Computed values

Compound  Case  Method  Remark  Carbon-13 contact hyperfine coupling [MHz]  ¹³C anisotropic hyperfine parameter b (A∥ = a + 2b) [MHz]
3C-SiC  nearest-neighbor V(C)–V(C) pair, 3C polytype, charge +1, spin 1/2, about Cs symmetry, nucleus: C with 4 Si at 1.87 to 2.02 Å, 3.43 Å from the atom with the most spin, mean of 2 alike  r2SCAN on HSE06 geometries  in a test radical the isotropic part was over 25% off the all-electron value  42.1  4.56